Calculated properties

[r²SCAN+rVV10] orthorhombic NaAlSiO4 (space group Pna21): E_form = -3.0 eV atom⁻¹; vs measured: NaAlSiO4 (carnegieite): formation enthalpy -2104.3 kJ/mol, or -3.1157 eV/atom (298 K)
[DFT (r2SCAN)] trigonal MnZn2As2 (space group P-3m1): magnetic moment = 0.0 μB/atom
[DFT (r2SCAN)] triclinic As8O11 (space group P1): theoretical density = 4.01 g/cm^3, cohesive energy of the solid = 4.03 eV atom⁻¹
[GW (G₀W₀@r²SCAN)] tetragonal BeAl2S4 (space group I-4): theoretical bandgap = 4.8 eV
[G₀W₀@r²SCAN, before the exciton] orthorhombic NaAlSeS (space group Pna21): theoretical G₀W₀ quasiparticle gap (excitonic effects neglected) = 5.05 eV
[DFT (r2SCAN)] tetragonal Cs2TeO4 (space group P4122): theoretical bandgap = 2.9 eV
[DFT (r2SCAN)] CaGeF (space group R-3m): theoretical bandgap = 1.5 eV
[DFT-PBEsol] Ti3SnB4 (space group P-6m2): ρ(300 K) for 8 nm × 8 nm wire = 27.6 micro-ohm cm
[DFT (r2SCAN)] MgSe (space group P63/mmc), temperature: 300, carriers: holes, doping: 19: fraction of hole scattering due to polar phonons in the pure crystal at 300 K = 90 %, intrinsic hole–polar-phonon scattering rate at 300 K = 103.9 per ps, hole deformation potential Ξh = 2.5 eV, electronic contribution to the dielectric constant as entered in AMSET = 4.6, AMSET input static dielectric constant ε0 = 16.2, effective polar optical phonon energy = 38 meV
[optB86b-vdW] tetragonal GeCl2 (space group P41212): theoretical density = 2.88 g/cm^3
[DFT (r2SCAN)] Cs2AgBiCl6 double perovskite: electron effective mass = 0.39 mₑ
[DFT-PBEsol] Y4PtAg3 (space group Im-3m): magnetic moment = 0.0 μB/atom
[r²SCAN+rVV10] tetragonal Ba2HfS4 (space group I4/mmm): energy separation between the highest and second-highest valence bands at the VBM k-point = 0.16 eV, smallest vertical gap to the next band up among states near the conduction band edge = 0.93 eV, min[E_VB1(k) − E_VB2(k)] for the top two valence bands near the VBM = 0.08 eV
[DFT (r2SCAN)] rhombohedral Y2B3H (space group R-3m): volume = 12 Å³/atom
[DFT-PBEsol] orthorhombic TiVSi4 (space group F222): magnetic moment = 0.0 μB/atom
[DFT (r2SCAN)] trigonal CdZn(CO3)2 (space group P-3): E_form = -1.5 eV atom⁻¹
[DFT (r2SCAN)] trigonal GaAl (space group P-3m1): volume = 17 Å³/atom
[hybrid DFT (HSE06)] SmSI (space group R-3m) (remark: 4f levels left out): theoretical direct band gap = 3.56 eV
[r²SCAN with independent particles and HSE06's gap, at long wavelengths] clinopyroxene CaZnGe2O6 (space group C2/c): independent-particle birefringence Δn in the long-wavelength limit = 0.048, long-wavelength refractive index (IPA) = 1.80
[DFT-PBEsol] VS2 (space group P-3m1): E_form = -0.9 eV atom⁻¹
[DFT (r2SCAN)] tetragonal LiPd4H4 (space group I4/m): ħω_p (r²SCAN) = 4.56 eV, line resistivity at 8 nm linewidth and 300 K (square cross-section, r2SCAN) = 28.9 micro-ohm cm, Ziman resistivity ρe-ph at T = 77 K (r²SCAN) = 2.98 micro-ohm cm, r2SCAN phonon-limited TCR at 300 K = 0.519 % per K, electron transport lifetime τtr at 300 K (Drude model, r2SCAN) = 8.4 fs, electrical resistivity anisotropy ratio (max/min) = 1.96
[PBEsol, from the optical spectrum] orthorhombic Li2MgCd2Ga (space group Pmma), wavelength: 250, thickness: 10: Drude plasma energy ħω_p = 6.52 eV
[DFT (r2SCAN)] Bi2O3 (space group P-421c): theoretical density = 8.90 g/cm^3, E_hull (compound itself excluded from the hull) = 8 meV per atom, cohesive energy of the solid = 3.89 eV atom⁻¹; vs measured: density 9.14 g/cm³ (β, tetragonal); Bi2O3 (monoclinic, P21/c): cohesive energy 3.573 eV per atom (0 K)
[DFT (r2SCAN)] LiIr3 (space group P63/mmc): theoretical density = 17.97 g/cm^3, cohesive energy of the solid = 5.71 eV atom⁻¹, D(EF) = 0.896 per eV per atom